Simulation summary

With HSEsol, of the electrons alone, at long wavelengths, we obtain for Ge11Si3Se20S8 (space group P222) an index of refraction (n) of 1.907 and a linear birefringence of 0.526.

With PBE0, of the electrons alone, at long wavelengths, we obtain for lutetium hafnium oxide (Lu₄HfO₈) (space group No. 36) an index of refraction (n) of 1.828 and a linear birefringence of 0.037.